[PBEsol on HSE06 geometries] diamond cubic elemental silicon, vacancy–N complex (VSi–NSi), charge 0, spin 1/2, about Cs symmetry, nucleus: Si with 4 Si at 2.35 to 2.36 Å, 5.88 Å from the atom with the most spin (remark: the isotropic part lacks core polarization): isotropic part of the ²⁹Si hyperfine tensor = -14.1 MHz, axial spin-dipolar term b of the ²⁹Si A-tensor (A∥ = a_iso + 2b) = -1.55 MHz